Calculated properties

KVS<sub>3</sub> in P2<sub>1</sub>/m
functional: r²SCAN+rVV10
L* (CIELAB colour): 63
a*: -2
CIELAB yellow-blue coordinate b*: 1
CIELAB chroma: 3